Calculated properties

AgAs3O8 (space group C2/m) by r2SCAN -> E<sub>form</sub> -1.08 eV atom⁻¹
C<sub>13</sub>H<sub>11</sub>ClN<sub>2</sub>O<sub>2</sub> (space group #4) by r2SCAN+rVV10 -> E<sub>form</sub> -0.05 eV atom⁻¹
GdGaO<sub>3</sub> (space group #167) by r2SCAN -> E<sub>form</sub> -2.90 eV atom⁻¹
Mg<sub>14</sub>MnFeO<sub>16</sub> (space group #123) by r2SCAN+U -> E<sub>form</sub> -2.87 eV atom⁻¹
La<sub>2</sub>Pd<sub>5</sub>Sn (space group #107) by r2SCAN -> E<sub>form</sub> -0.79 eV atom⁻¹
In7Sn3Bi2 (space group P2/m) by r2SCAN -> E<sub>form</sub> 0.07 eV atom⁻¹
RbLiTiS<sub>3</sub> (space group #15) by r2SCAN -> E<sub>form</sub> -1.58 eV atom⁻¹
Na<sub>3</sub>Ca<sub>2</sub>NbSe<sub>6</sub> (space group #12) by r2SCAN+rVV10 -> E<sub>form</sub> -1.52 eV atom⁻¹
VPd<sub>5</sub>Pt<sub>6</sub> (space group #71) by r2SCAN -> E<sub>form</sub> -0.21 eV atom⁻¹
RbTl<sub>2</sub>YCl<sub>6</sub> (space group #146) by r2SCAN+rVV10 -> E<sub>form</sub> -2.03 eV atom⁻¹
C<sub>12</sub>H<sub>12</sub>BF<sub>2</sub>N<sub>3</sub>O (space group #2) by r2SCAN+rVV10 -> E<sub>form</sub> -0.43 eV atom⁻¹
Li<sub>3</sub>CrH<sub>6</sub> (space group #167) by r2SCAN -> E<sub>form</sub> -0.31 eV atom⁻¹
Na<sub>2</sub>TbHoS<sub>4</sub> (space group #10) by r2SCAN -> E<sub>form</sub> -2.15 eV atom⁻¹
RhIrPd (space group #164) by r2SCAN -> E<sub>form</sub> 0.01 eV atom⁻¹
HgBeO2 (space group I-42d) by r2SCAN -> E<sub>form</sub> -1.54 eV atom⁻¹
Tl<sub>2</sub>Mn<sub>2</sub>Br<sub>7</sub> (space group #2) by r2SCAN+U+rVV10 -> E<sub>form</sub> -0.98 eV atom⁻¹